Q: What does PBEsol on HSE06 geometries give for an O vacancy with added 2 H (charge +2; 0.4 Å into the amorphous Al2O3 from the interface; nearest its centre are H at 0.7 Å, H at 1.4 Å and O at 1.8 Å) in a stack of a-Al2O3-coated a-SiO2 (remark: atoms' shifts narrowly missed their lab check; one small model of the interface; includes a wider rearrangement of the stack)?
A: The initial-state O 1s binding-energy shift caused by the defect (one atom 3.3 Å from the defect's centre) is 0.73 eV, the initial-state Si 2p binding-energy shift caused by the defect (one atom 3.4 Å from the defect's centre) is 1.30 eV, the initial-state O 1s binding-energy shift caused by the defect (one atom 3.5 Å from the defect's centre, the lower in value of 2 sorts there) is 1.46 eV, the initial-state O 1s binding-energy shift caused by the defect (one atom 3.5 Å from the defect's centre, the higher in value of 2 sorts there) is 1.75 eV, the initial-state O 1s binding-energy shift caused by the defect (one atom 3.6 Å from the defect's centre) is 1.10 eV and the initial-state Al 2p binding-energy shift caused by the defect (one atom 4.0 Å from the defect's centre) is 1.01 eV.